First-principles data

amorphous In-Ga-Zn oxide (In:Ga:Zn = 1:1:4), 48 Zn atoms, defect-free, quenched sample 5 / LAK on r²SCAN geometries (remark: such values missed their lab check; a learned potential made the glass) / average absolute nuclear quadrupole coupling constant C_Q of ⁶⁷Zn across all sites: 22.7 MHz / ⁶⁷Zn QCC C_Q (mean magnitude over the 39 atoms with oxygen coordination number 4): 21.9 MHz / ⁶⁷Zn QCC C_Q (mean magnitude over the 8 atoms with oxygen coordination number 5): 22.1 MHz